Within PBE+D3(BJ), Cl incorporated on the S sublattice (Cl_S) in 2H-TaS₂ (x_Cl = 25%) is found to have a lattice constant a of 3.280 Å, a length of lattice vector c of 11.97 Å, a mean dopant–neighbour distance over the 3 closest atoms of 2.525 Å and a relative variation of the volume per atom of 0.720 %.
PbHCl (P6₃/mmc, #194) was studied in PBEsol, where its lattice constant a equals 3.927 Å, its length of lattice vector c equals 8.528 Å, its density ρ equals 7.106 g/cm^3, its nearest-neighbor distance averaged over all atoms equals 2.549 Å and its minimum distance between any two atoms equals 2.267 Å.
Within PBE, Ge incorporated on the Si sublattice (Ge_Si) (4-fold site) in γ-Si₃N₄ (site fraction 1/12) is found to have a lattice constant a of 7.829 Å, a mean dopant–neighbour distance over the 4 closest atoms of 1.866 Å and a relative variation of the volume per atom of 1.584 %.
Within PBE, Ni incorporated on the Co sublattice (Ni_Co) (8-fold site) in Pt₂Co₅Fe₃ (P4/mmm, #123) (site fraction 1/20) is found to have a lattice constant a of 2.798 Å, a length of lattice vector c of 15.72 Å, a mean dopant–neighbour distance over the 8 closest atoms of 2.470 Å and a relative variation of the volume per atom of 0.071 %.
Experimentally, Ta2Cd2O7 (Fd-3m) has a = 10.376 Å (cubic, romeite type). Ta₂Cd₂O₇ (Fd3̄m, #227) was studied in PBEsol, where its lattice constant a equals 10.39 Å.
Within r²SCAN, WTa₃N₄ (P6̄m2, #187) is found to have a lattice constant a of 2.929 Å and a length of lattice vector c of 11.49 Å.
Within PBE, In₃Mg (I4/mmm, #139) is found to have a lattice constant a of 4.578 Å and a length of lattice vector c of 9.700 Å.
Within PBEsol, Fe incorporated on the In sublattice (Fe_In) (next to 1 As and 3 P) in CuPt-ordered InP₀.₅As₀.₅ (site fraction 1/14) is found to have a lattice constant a of 4.192 Å, a length of lattice vector c of 20.57 Å, a mean dopant–neighbour distance over the 4 closest atoms of 2.332 Å and a relative variation of the volume per atom of -2.738 %.
Within r²SCAN, Sb incorporated on the Sn sublattice (Sb_Sn) in alpha-SnS (site fraction 1/16) is found to have a lattice constant a of 11.56 Å, a lattice constant b of 3.932 Å, a length of lattice vector c of 4.455 Å, a mean dopant–neighbour distance over the 3 closest atoms of 2.576 Å and a relative variation of the volume per atom of -1.143 %.
B₂Te₅ (I4/m, #87) was studied in PBE, where its lattice constant a equals 7.982 Å and its length of lattice vector c equals 6.162 Å.
Cd incorporated on the Na sublattice (Cd_Na) in antifluorite Na₂Se (Fm3̄m, #225) (site fraction 1/32) was studied in PBE, where its lattice constant a equals 6.854 Å, its mean dopant–neighbour distance over the 4 closest atoms equals 2.969 Å and its relative variation of the volume per atom equals 0.499 %.
MoW₂GeSi₅ (Cm, #8) was studied in PBEsol, where its lattice constant a equals 12.04 Å, its lattice constant b equals 4.551 Å, its length of lattice vector c equals 4.547 Å, its density ρ equals 9.189 g/cm^3, its nearest-neighbor distance averaged over all atoms equals 2.590 Å and its angle between the a and c axes of the conventional cell equals 100.9 degrees.
Ga incorporated on the Ti sublattice (Ga_Ti) in TiO₂-II (x_Ga = 6.25%) was studied in r²SCAN, where its lattice constant a equals 4.538 Å, its lattice constant b equals 5.515 Å, its length of lattice vector c equals 4.907 Å, its mean dopant–neighbour distance over the 6 closest atoms equals 1.983 Å and its relative variation of the volume per atom equals 0.127 %.
Hg incorporated on the In sublattice (Hg_In) (3-fold site) in In₂CS (R3m, #160) (x_Hg = 12.5%) was studied in PBEsol, where its lattice constant a equals 3.788 Å, its length of lattice vector c equals 19.98 Å, its mean dopant–neighbour distance over the 3 closest atoms equals 2.247 Å and its relative variation of the volume per atom equals 0.430 %.
Ga5PN2As2 (Cm) was studied in PBE, where its lattice constant a equals 6.423 Å, its lattice constant b equals 3.703 Å, its length of lattice vector c equals 15.45 Å, its density ρ equals 5.088 g/cm^3, its nearest-neighbor distance averaged over all atoms equals 2.173 Å and its mean separation ⟨d⟩ between phosphorus and its 4 closest neighbors equals 2.330 Å.
O incorporated on the B sublattice (O_B) in perovskite-type Rh₃LaB (x_O = 14.3%) was studied in r²SCAN, where its lattice constant a equals 4.266 Å, its mean dopant–neighbour distance over the 6 closest atoms equals 2.172 Å and its relative variation of the volume per atom equals 0.562 %.
Within r²SCAN, Se incorporated on the N sublattice (Se_N) (site 4 of 4) in ordered Sc₀.₅In₀.₅N (P2/m, #10) (x_Se = 16.7%) is found to have a lattice constant a of 6.321 Å, a lattice constant b of 3.293 Å, a length of lattice vector c of 8.324 Å, a mean dopant–neighbour distance over the 6 closest atoms of 2.742 Å and a relative variation of the volume per atom of 18.80 %.
Cu₅Ni₂ (C2/m, #12) was studied in PBE, where its lattice constant a equals 8.008 Å, its lattice constant b equals 3.609 Å, its length of lattice vector c equals 5.704 Å, its density ρ equals 8.859 g/cm^3, its nearest-neighbor distance averaged over all atoms equals 2.519 Å and its angle between the a and c axes of the conventional cell equals 98.33 degrees.
Within PBE, In substituting for Ge in BaTiGe (P4/nmm) (under -1.6% of biaxial strain in the (001) plane, 25% In) is found to have a lattice constant a of 4.244 Å, a length of lattice vector c of 10.63 Å, a mean dopant–neighbour distance over the 4 closest atoms of 2.789 Å and a relative variation of the volume per atom of 0.920 %.
ordered ZnS₀.₈Se₀.₂ (I4̄, #82) was studied in PBE, where its lattice constant a equals 8.701 Å and its length of lattice vector c equals 5.505 Å.
WNbSe₄ (Cm, #8) was studied in PBE+D3(BJ), where its lattice constant a equals 12.57 Å, its lattice constant b equals 3.354 Å, its length of lattice vector c equals 5.809 Å, its density ρ equals 8.132 g/cm^3, its nearest-neighbor distance averaged over all atoms equals 2.545 Å and its angle between the a and c axes of the conventional cell equals 98.86 degrees.
Within PBEsol, N incorporated on the O sublattice (N_O) in ilmenite TiCdO₃ (R3̄, #148) (x_N = 16.7%) is found to have a lattice constant a of 5.261 Å, a length of lattice vector c of 14.95 Å, a mean separation between the doped site and its nearest neighbour (NN) of 1.980 Å and a relative variation of the volume per atom of 1.609 %.
Measurements on RuSi (Pm-3m) find a = 2.9 Å (α, CsCl type). CsCl-type RuSi (Pm3̄m, #221) was studied in PBEsol, where its lattice constant a equals 2.911 Å.
Experiment gives Li2Se (Fm-3m) a = 6.017 Å (antifluorite) and a density of 2.83 g/cm³ (fluorite, X-ray). Within r²SCAN, antifluorite Li2Se (Fm-3m) is found to have a lattice constant a of 5.975 Å, a density ρ of 2.892 g/cm^3, a nearest-neighbor distance averaged over all atoms of 2.587 Å and a minimum distance between any two atoms of 2.587 Å.